Ga3Ru2La (No. 63) by DFT (r2SCAN) => plasma frequency 3.39 eV, rms Fermi velocity ⟨v_F²⟩^(1/2) 3.93 ×10⁵ m/s, λ × ρ0 18.0 ×10⁻¹⁶ Ω m², smallest principal plasma frequency 2.99 eV, maximum plasma frequency 3.92 eV, product of resistivity and electron mean free path along the most favourable axis 13.4 ×10⁻¹⁶ Ω m²